DFT results

r2SCAN+U gives MnK4F6 [R-3c] a G of 19 GPa and a modulus of elasticity of 48 GPa.